Computed values

Q: What does SevenNet-0+D3(BJ) (machine-learned potential) give for SrYF5 (space group P4/mmm)?
A: The average volume per atom is 13.3 Å3/atom.